Compound & Case & Method & Result \\
\hline
atomic C on the Al-terminated Al3Ti(110) surface & 1.4 C atoms/nm², most stable site & rev-vdW-DF2 & vertical position of C above the clean surface's outermost atoms 0.13 Å; C–Ti NN distance 1.96 Å; C–Al NN distance 2.01 Å; Bader net atomic charge Q(C) -2.34 e \\
subsurface interstitial C under the W(100) surface & 1.2 C atoms/nm², most stable site up to 2.15 Å deep & rev-vdW-DF2 & vertical position of C above the clean surface's outermost atoms -0.99 Å; C–W NN distance 2.00 Å; Bader net atomic charge Q(C) -1.43 e \\